formula; symmetry; case; theory; calculated energy band gap [eV]
rhombohedral TiSn₃S₈; R-3m; -; HSEsol; 1.3
WMoTe4; P-6m2; -; LDA; 0.7
tetragonal HgZnSiS₄; I-4; lattice fixed to that of HgZnSiSe₄; PBE; 1.1
monoclinic FePdAs₂Se₂; P2₁; at a pressure of 5 GPa; LDA; 0.2